DFT results

r2SCAN run on manganese cobalt germanide (Mn3Co4Ge) (I4/mmm) finished: density = 8.55 g/cm³, energy above competing phases = 37 meV/atom, cohesive energy = 4.25 eV/atom, states at Fermi level = 0.63 per eV per atom
r2SCAN+rVV10 run on MgNi2SbO6 (R3) finished: density = 5.88 g/cm³, energy above competing phases = 24 meV/atom, cohesive energy = 4.88 eV/atom
r2SCAN run on YFe4Si2 (Pnnm), no spin finished: density = 6.75 g/cm³, cohesive energy = 4.68 eV/atom, states at Fermi level = 1.436 per eV per atom
r2SCAN run on intermetallic Ti3Sn (Pm-3m) finished: density = 5.91 g/cm³, energy above competing phases = 41 meV/atom, cohesive energy = 4.63 eV/atom, states at Fermi level = 0.84 per eV per atom; vs experimental value: Ti3Sn (P63/mmc): density = 6 g/cm³
r2SCAN run on intermetallic MnFeGa (Pnma) finished: density = 7.57 g/cm³, energy above competing phases = 13 meV/atom, cohesive energy = 3.74 eV/atom, states at Fermi level = 0.40 per eV per atom
r2SCAN run on Cd2Sn2Sb3N (C2) finished: density = 6.07 g/cm³, energy above competing phases = 146 meV/atom, cohesive energy = 2.56 eV/atom, states at Fermi level = 0.01 per eV per atom
r2SCAN run on lanthanum aluminum germanide (La2AlGe6) (Amm2), non-spin-polarized finished: density = 6.02 g/cm³, cohesive energy = 4.25 eV/atom, states at Fermi level = 0.375 per eV per atom
r2SCAN run on intermetallic HfZr (P-6m2) finished: density = 9.77 g/cm³, energy above competing phases = 31 meV/atom, cohesive energy = 6.02 eV/atom, states at Fermi level = 0.68 per eV per atom
r2SCAN run on WSi (P213) finished: density = 12.26 g/cm³, energy above competing phases = 78 meV/atom, cohesive energy = 6.48 eV/atom, states at Fermi level = 0.52 per eV per atom
r2SCAN run on CsOCN (Ima2) finished: density = 3.40 g/cm³, energy above competing phases = 13 meV/atom, cohesive energy = 5.07 eV/atom
r2SCAN run on rock-salt ThN finished: density = 11.83 g/cm³, energy above competing phases = -94 meV/atom, cohesive energy = 7.09 eV/atom, states at Fermi level = 0.51 per eV per atom; vs experimental value: density = 11.9 g/cm³, cohesive energy = 1426 kJ/mol (heats of formation)
r2SCAN run on intermetallic Hf2NiGa3 (Cm) finished: density = 10.73 g/cm³, energy above competing phases = 27 meV/atom, cohesive energy = 4.88 eV/atom, states at Fermi level = 0.40 per eV per atom